Simulation summary

r²SCAN predicts that Ti diffusion in bulk Ru (remark: this method missed its lab check) has a migration barrier of the pair of substitutional Ti and a vacancy on Ru sites of 2.29 eV.